First-principles data

amorphous phase of InGaZnO4 (3 K/ps quench), O atom (neighbours In at 2.09 Å (which has 4 O), In at 2.16 Å (6 O), In at 2.17 Å (6 O), In at 2.39 Å (6 O)), defect-free, quenched sample 3, 1 eV broadening, energy scale calibrated to ZnO's measured peak by LAK with a full core hole on r2SCAN geometries (remark: not checked against measurements; a learned potential made the glass) -> peak cross-section of the O K-edge absorption (1st of 3 peaks) 0.83 Mb, peak cross-section of the O K-edge absorption (2nd of 3 peaks) 0.81 Mb, peak cross-section of the O K-edge absorption (3rd of 3 peaks) 0.36 Mb
non-crystalline In-Zn oxide of metal composition In:Zn = 1:1, O atom (neighbours In at 2.12 Å (which has 6 O), In at 2.13 Å (6 O), In at 2.15 Å (6 O), In at 2.57 Å (5 O)), defect-free, quenched sample 2, 1 eV broadening, energy scale calibrated to ZnO's measured peak by r2SCAN with a full core hole (remark: not checked against measurements; a learned potential made the glass) -> peak cross-section of the O K-edge absorption (1st of 2 peaks) 0.94 Mb, peak cross-section of the O K-edge absorption (2nd of 2 peaks) 0.97 Mb